Calculated properties

ωB97M-V/SMD//B3LYP-D4 with no outer waters predicts that the aqueous conversion of [VO(C6H6O7)(OH)(H2O)] (distorted octahedral, singlet, ligand bound by 1 alcohol O and 2 carboxyl O, protonated at carboxyl O ×2) to [VO(C6H7O7)(OH)2] (octahedral, singlet, ligand bound by 1 alcohol OH and 2 carboxyl O, protonated at carboxyl O ×2 and coordinated alcohol O) (balanced by liquid water; ligand, in any protonation state: citrate) (remark: not checked against measurements) has a standard-state Gibbs free energy change (25 °C) of 7.6 kJ/mol.
r2SCAN-D4/SMD//B3LYP-D4 with no outer waters predicts that the aqueous conversion of [MoO(C2H3O2)(OH)2(H2O)2] (distorted octahedral, doublet, ligand bound by 1 carboxyl O) to [MoO(C2H4O2)(OH)3] (trigonal bipyramidal, doublet, ligand bound by 1 carboxyl O, protonated at carboxyl O) (balanced by liquid water; ligand, in any protonation state: acetate) (remark: not checked against measurements) has a standard-state Gibbs free energy change (25 °C) of -2.4 kJ/mol.
ωB97M-V/SMD//B3LYP-D4 with 12 explicit outer waters and a learned potential's vibrations gives the aqueous conversion of [Hf(C7H5O2)(OH)3(H2O)2] (pentagonal bipyramidal, singlet, ligand bound by 2 carboxyl O) to [Hf(C7H5O2)(OH)3(H2O)] (octahedral, singlet, ligand bound by 2 carboxyl O) (balanced by liquid water; ligand, in any protonation state: benzoate) (remark: not checked against measurements; unsure by about 10 kJ/mol) a standard-state Gibbs free energy change (25 °C) of 26.0 kJ/mol.
ωB97M-V/SMD//B3LYP-D4 with no outer waters gives the aqueous conversion of [La(H3SiO4)2(H2O)6]⁺ (square antiprismatic, singlet, ligand bound by 2 O, protonated at O ×6) to [La(H3SiO4)2(H2O)5]⁺ (capped octahedral, singlet, ligand bound by 2 O, protonated at O ×6) (balanced by liquid water; ligand, in any protonation state: silicate) (remark: not checked against measurements) a standard-state Gibbs free energy change (25 °C) of 5.8 kJ/mol.
ωB97M-V/SMD//B3LYP-D4 with 12 explicit outer waters and a learned potential's vibrations gives the aqueous conversion of [Ta(C6H10NO4)(OH)2(H2O)] (capped trigonal prismatic, singlet, ligand bound by 2 alcohol O, 1 amine N and 1 carboxyl O) to [Ta(C6H10NO4)(OH)2] (octahedral, singlet, ligand bound by 2 alcohol O, 1 amine N and 1 carboxyl O) (balanced by liquid water; ligand, in any protonation state: bicinate) (remark: not checked against measurements; unsure by about 10 kJ/mol) a standard-state Gibbs free energy change (25 °C) of 17.0 kJ/mol.
r2SCAN-D4/SMD//B3LYP-D4 with no outer waters predicts that the aqueous conversion of [Pb(SO4)2(H2O)3]²⁻ (roughly square pyramidal, singlet, ligand bound by 2 sulfuryl O) to [Pb(SO4)2]²⁻ (pyramidal, with the ion at the apex, singlet, ligand bound by 4 sulfuryl O) (balanced by liquid water; ligand, in any protonation state: sulfate) (remark: not checked against measurements) has a standard-state Gibbs free energy change (25 °C) of -1.5 kJ/mol.
r2SCAN-D4/SMD//B3LYP-D4 with no outer waters gives the aqueous conversion of [Mo(C4H4O6)(H2O)3]⁺ (octahedral, quartet, ligand bound by 1 alcohol OH and 2 carboxyl O, protonated at alcohol O and coordinated alcohol O) to [Mo(C4H5O6)(OH)(H2O)4]⁺ (octahedral, quartet, ligand bound by 1 carboxyl O, protonated at alcohol O ×2 and carboxyl O) (balanced by liquid water; ligand, in any protonation state: L-tartrate) (remark: not checked against measurements) a standard-state Gibbs free energy change (25 °C) of 23.6 kJ/mol.
ωB97M-V/SMD//B3LYP-D4 with 12 explicit outer waters and a learned potential's vibrations gives the aqueous conversion of [AsO(C6H4O2)]⁻ (trigonal pyramidal, singlet, ligand bound by 2 phenolic O) to [AsO(C6H5O2)(OH)]⁻ (trigonal pyramidal, singlet, ligand bound by 1 phenolic O, protonated at phenolic O) (balanced by liquid water; ligand, in any protonation state: catecholate) (remark: not checked against measurements; unsure by about 10 kJ/mol) a standard-state Gibbs free energy change (25 °C) of 19.0 kJ/mol.
r2SCAN-D4/SMD//B3LYP-D4 with no outer waters predicts that the aqueous conversion of [NbO(C2H3O2)(C2H4O2)(OH)2(H2O)] (distorted octahedral, singlet, ligand bound by 2 carboxyl O, protonated at carboxyl O) to [Nb(C2H3O2)2(OH)3] (pentagonal bipyramidal, singlet, ligand bound by 4 carboxyl O) (balanced by liquid water; ligand, in any protonation state: acetate) (remark: not checked against measurements) has a standard-state Gibbs free energy change (25 °C) of -6.1 kJ/mol.
LC-ωPBE-D3(BJ)/SMD//B3LYP-D4 with no outer waters gives the aqueous conversion of [Ge(H2PO4)2(OH)3]⁻ (trigonal bipyramidal, singlet, ligand bound by 2 phosphoryl O, protonated at phosphoryl O ×4) to [Ge(HPO4)(H2PO4)(OH)2(H2O)]⁻ (trigonal bipyramidal, singlet, ligand bound by 2 phosphoryl O, protonated at phosphoryl O ×3) (balanced by liquid water; ligand, in any protonation state: phosphate) (remark: not checked against measurements) a standard-state Gibbs free energy change (25 °C) of -0.6 kJ/mol.
r2SCAN-D4/SMD//B3LYP-D4 with no outer waters gives the aqueous conversion of [Sc(C10H12N2O8)(H2O)]⁻ (distorted pentagonal bipyramidal, singlet, ligand bound by 2 amine N and 4 carboxyl O) to [Sc(C10H12N2O8)(H2O)2]⁻ (dodecahedral, singlet, ligand bound by 2 amine N and 4 carboxyl O) (balanced by liquid water; ligand, in any protonation state: ethylenediaminetetraacetate) (remark: not checked against measurements) a standard-state Gibbs free energy change (25 °C) of 5.7 kJ/mol.
PBE0-D3(BJ)/SMD//B3LYP-D4 with no outer waters predicts that the aqueous conversion of [VO(C2H5O7P2)(OH)(H2O)2]²⁻ (distorted octahedral, doublet, ligand bound by 2 phosphoryl O, protonated at alcohol O and phosphoryl O) to [VO(C2H5O7P2)(OH)(H2O)]²⁻ (square pyramidal, doublet, ligand bound by 2 phosphoryl O, protonated at alcohol O and phosphoryl O) (balanced by liquid water; ligand, in any protonation state: 1-hydroxyethane-1,1-diphosphonate) (remark: not checked against measurements) has a standard-state Gibbs free energy change (25 °C) of -0.1 kJ/mol.
r2SCAN-D4/SMD//B3LYP-D4 with no outer waters predicts that the aqueous conversion of [WO2(C2H3O2)2(OH)(H2O)]⁻ (distorted octahedral, singlet, ligand bound by 2 carboxyl O) to [WO3(C2H3O2)(C2H4O2)]⁻ (octahedral, singlet, ligand bound by 3 carboxyl O, protonated at carboxyl O) (balanced by liquid water; ligand, in any protonation state: acetate) (remark: not checked against measurements) has a standard-state Gibbs free energy change (25 °C) of -6.6 kJ/mol.
r2SCAN-D4/SMD//B3LYP-D4 with no outer waters gives the aqueous conversion of [WF(OH)5]²⁻ (octahedral, triplet) to [WO2F(OH)]²⁻ (square planar, singlet) (balanced by liquid water) (remark: not checked against measurements) a standard-state Gibbs free energy change (25 °C) of -0.1 kJ/mol.
PBE0-D3(BJ)/SMD//B3LYP-D4 with no outer waters gives the aqueous conversion of [Mn(C2H3N3)2(H2O)4]²⁺ (octahedral, sextet, ligand bound by 2 ring N, protonated at ring N ×2) to [Mn(C2H3N3)2(H2O)3]²⁺ (trigonal bipyramidal, sextet, ligand bound by 2 ring N, protonated at ring N ×2) (balanced by liquid water; ligand, in any protonation state: 1,2,4-triazole) (remark: not checked against measurements) a standard-state Gibbs free energy change (25 °C) of 14.7 kJ/mol.
LC-ωPBE-D3(BJ)/SMD//B3LYP-D4 with no outer waters predicts that the aqueous conversion of [La(SO4)(H2O)8]⁺ (capped square antiprismatic, singlet, ligand bound by 1 sulfuryl O) to [La(SO4)(H2O)7]⁺ (square antiprismatic, singlet, ligand bound by 1 sulfuryl O) (balanced by liquid water; ligand, in any protonation state: sulfate) (remark: not checked against measurements) has a standard-state Gibbs free energy change (25 °C) of -11.8 kJ/mol.
r2SCAN-D4/SMD//B3LYP-D4 with no outer waters gives the aqueous conversion of [Te(C6H6O7)(OH)2(H2O)] (distorted octahedral, singlet, ligand bound by 1 alcohol O and 2 carboxyl O, protonated at carboxyl O ×2) to [Te(C6H6O7)(OH)2] (square pyramidal, singlet, ligand bound by 1 alcohol O and 2 carboxyl O, protonated at carboxyl O ×2) (balanced by liquid water; ligand, in any protonation state: citrate) (remark: not checked against measurements) a standard-state Gibbs free energy change (25 °C) of -16.3 kJ/mol.
r2SCAN-D4/SMD//B3LYP-D4 with no outer waters predicts that the aqueous conversion of [Co(C5H7O2)2(H2O)2] (octahedral, quartet, ligand bound by 4 carbonyl O) to [Co(C5H7O2)2(H2O)] (trigonal bipyramidal, quartet, ligand bound by 4 carbonyl O) (balanced by liquid water; ligand, in any protonation state: acetylacetonate) (remark: not checked against measurements) has a standard-state Gibbs free energy change (25 °C) of 13.5 kJ/mol.
ωB97M-V/SMD//B3LYP-D4 with no outer waters gives the aqueous conversion of [Ti(C3H2O4)2(OH)(H2O)]⁻ (octahedral, singlet, ligand bound by 4 carboxyl O) to [TiO(C3H2O4)(C3H3O4)]⁻ (square pyramidal, singlet, ligand bound by 4 carboxyl O, protonated at carboxyl O) (balanced by liquid water; ligand, in any protonation state: malonate) (remark: not checked against measurements) a standard-state Gibbs free energy change (25 °C) of 19.3 kJ/mol.
LC-ωPBE-D3(BJ)/SMD//B3LYP-D4 with no outer waters gives the aqueous conversion of [Ce(C2F3O2)(H2O)8]²⁺ (tricapped trigonal prismatic, doublet, ligand bound by 1 carboxyl O) to [Ce(C2F3O2)(H2O)7]²⁺ (dodecahedral, doublet, ligand bound by 1 carboxyl O) (balanced by liquid water; ligand, in any protonation state: trifluoroacetate) (remark: not checked against measurements) a standard-state Gibbs free energy change (25 °C) of -12.1 kJ/mol.
ωB97M-V/SMD//B3LYP-D4 with 12 explicit outer waters and a learned potential's vibrations predicts that the aqueous conversion of [WO2(C3H3O4)2(H2O)] (octahedral, singlet, ligand bound by 3 carboxyl O, protonated at carboxyl O ×2) to [WO2(C3H3O4)2] (octahedral, singlet, ligand bound by 4 carboxyl O, protonated at carboxyl O ×2) (balanced by liquid water; ligand, in any protonation state: malonate) (remark: not checked against measurements; unsure by about 10 kJ/mol; a species often fell apart among outer waters) has a standard-state Gibbs free energy change (25 °C) of 18.0 kJ/mol.
PBE0-D3(BJ)/SMD//B3LYP-D4 with no outer waters predicts that the aqueous conversion of [Sr(C10H12N2O8)(H2O)3]²⁻ (tricapped trigonal prismatic, singlet, ligand bound by 2 amine N and 4 carboxyl O) to [Sr(C10H12N2O8)(H2O)2]²⁻ (dodecahedral, singlet, ligand bound by 2 amine N and 4 carboxyl O) (balanced by liquid water; ligand, in any protonation state: ethylenediaminetetraacetate) (remark: not checked against measurements) has a standard-state Gibbs free energy change (25 °C) of -19.7 kJ/mol.
PBE0-D3(BJ)/SMD//B3LYP-D4 with no outer waters predicts that the aqueous conversion of [MoO(C6H4O2)(C6H5O2)2] (distorted octahedral, singlet, ligand bound by 4 phenolic O and 1 phenolic OH, protonated at coordinated phenolic O and phenolic O) to [MoO2(C6H5O2)2(C6H6O2)] (octahedral, singlet, ligand bound by 2 phenolic O and 2 phenolic OH, protonated at coordinated phenolic O ×2 and phenolic O ×2) (balanced by liquid water; ligand, in any protonation state: catecholate) (remark: not checked against measurements) has a standard-state Gibbs free energy change (25 °C) of 32.2 kJ/mol.
ωB97M-V/SMD//B3LYP-D4 with no outer waters gives the aqueous conversion of [Zr(C7H5O2)(OH)3(H2O)2] (distorted octahedral, singlet, ligand bound by 1 carboxyl O) to [Zr(C7H5O2)(OH)3(H2O)3] (capped octahedral, singlet, ligand bound by 1 carboxyl O) (balanced by liquid water; ligand, in any protonation state: benzoate) (remark: not checked against measurements) a standard-state Gibbs free energy change (25 °C) of 29.8 kJ/mol.
PBE0-D3(BJ)/SMD//B3LYP-D4 with no outer waters gives the aqueous conversion of [MoO3(C7H4O3)(H2O)]²⁻ (distorted octahedral, singlet, ligand bound by 1 carboxyl O and 1 phenolic O) to [MoO3(C7H4O3)]²⁻ (trigonal bipyramidal, singlet, ligand bound by 1 carboxyl O and 1 phenolic O) (balanced by liquid water; ligand, in any protonation state: salicylate) (remark: not checked against measurements) a standard-state Gibbs free energy change (25 °C) of -15.4 kJ/mol.
ωB97M-V/SMD//B3LYP-D4 with no outer waters predicts that the aqueous conversion of [Ru(C5H7O2)(OH)3(H2O)] (octahedral, triplet, ligand bound by 2 carbonyl O) to [Ru(C5H7O2)(OH)3(H2O)] (octahedral, singlet, ligand bound by 2 carbonyl O) (ligand, in any protonation state: acetylacetonate) (remark: not checked against measurements) has a standard-state Gibbs free energy change (25 °C) of 22.3 kJ/mol.
PBE0-D3(BJ)/SMD//B3LYP-D4 with no outer waters gives the aqueous conversion of [Ce(C7H4O3)(H2O)6]⁺ (square antiprismatic, doublet, ligand bound by 1 carboxyl O and 1 phenolic O) to [Ce(C7H4O3)(H2O)5]⁺ (capped trigonal prismatic, doublet, ligand bound by 1 carboxyl O and 1 phenolic O) (balanced by liquid water; ligand, in any protonation state: salicylate) (remark: not checked against measurements) a standard-state Gibbs free energy change (25 °C) of -5.4 kJ/mol.